Calculated properties

Crystal & Case & Functional & Remark & Result \\
\hline
amorphous 1:4:1 indium-gallium-zinc oxide & O atom (neighbours Ga at 1.93 Å (which has 4 O), Ga at 1.94 Å (4 O), In at 2.33 Å (5 O), In at 2.41 Å (5 O); 2.8 Å from the defect) at an O vacancy (charge +2; the missing O was bonded to 3 Ga; nearest metals Ga at 1.7 Å, Ga at 2.3 Å, Ga at 2.3 Å, Ga at 3.4 Å and Ga at 3.6 Å), broadening width 1 eV, energies corrected to reproduce the experimental peak in ZnO & LAK with a full core hole on r2SCAN geometries & not checked against measurements; a learned potential made the glass & O K-edge σ_abs at peak 1 of 3 1.40 Mb; peak absorption cross section at the oxygen K edge (2nd peak out of 3) 0.59 Mb; σ_peak (O K-edge XAS, peak 3 of 3) 0.36 Mb \\
amorphous 1:3:2 indium-gallium-zinc oxide & O atom (neighbours Zn at 1.93 Å (which has 5 O), Ga at 1.94 Å (3 O), Zn at 2.10 Å (4 O), Zn at 2.10 Å (4 O); 3.27 Å from the defect) at an O vacancy (charge 0; the missing O was bonded to 2 Ga and 2 Zn; nearest metals Zn at 1.5 Å, Ga at 1.5 Å, Zn at 2.3 Å, Ga at 2.3 Å and Ga at 3.5 Å), broadening width 1 eV, energies corrected to reproduce the experimental peak in ZnO & r2SCAN with half a core hole & not checked against measurements; a learned potential made the glass & O K-edge σ_abs at peak 1 of 2 1.18 Mb; peak absorption cross section at the oxygen K edge (2nd peak out of 2) 0.61 Mb \\
reduced-density amorphous InGaZnO4 (ρ = 5.24 g cm⁻³) & O atom (neighbours Ga at 1.93 Å (which has 5 O), Ga at 1.97 Å (4 O), Zn at 2.05 Å (5 O), In at 2.19 Å (5 O)), defect-free, melt-quenched sample 1, broadened by 1 eV, energy scale aligned to the experimental peak of ZnO & r2SCAN with a full core hole & not checked against measurements; a learned potential made the glass & O K-edge σ_abs at peak 1 of 2 1.01 Mb; peak absorption cross section at the oxygen K edge (2nd peak out of 2) 1.52 Mb \\
amorphous 1:1:2 indium-gallium-zinc oxide & O atom (neighbours Ga at 1.86 Å (which has 4 O), Zn at 1.97 Å (4 O), In at 2.15 Å (5 O), Zn at 2.31 Å (5 O)), defect-free, melt-quenched sample 5, broadened by 1 eV, energy scale aligned to the experimental peak of ZnO & LAK with a full core hole on r2SCAN geometries & not checked against measurements; a learned potential made the glass & O K-edge σ_abs at peak 1 of 2 1.04 Mb; peak absorption cross section at the oxygen K edge (2nd peak out of 2) 0.90 Mb \\